Q: What does RPBE on PBEsol geometries give for substitutional W (Cu site) at the 1/2⟨110⟩ dislocation of 60° character in copper (space group Fm-3m, cubic) (1/2⟨110⟩(111) slip system, dislocation line along ⟨110⟩, one defect every 7.6 Å along the dislocation) (remark: the same calculation in r2SCAN missed its lab check)?
A: The segregation energy to the dislocation, sign chosen so that positive means attraction is 0.07 eV.

Q: What does DFT-r2SCAN give for O_i at the 30° Shockley partial in silicon (space group Fd-3m, cubic) (Burgers vector 1/6⟨112⟩, line along ⟨110⟩, glide plane (111), core structure: glide set, with its core atoms paired along the line, one defect per 15.4 Å of line) (remark: this method missed its lab check)?
A: The defect–dislocation binding energy at EF = EV + 0.14 eV, positive for attraction is 0.92 eV and the defect–dislocation binding energy at EF = EV + 0.73 eV, positive for attraction is 0.92 eV.